{"compound": "GeSiO4", "space_group": "P21/c", "system": "(010) surface, 8.7 Å film", "method": "r²SCAN", "electron affinity [eV]": 5.45}